cubic WAgNi₄ (F4̄3m) by HSE06 → formation energy 0.34 eV per atom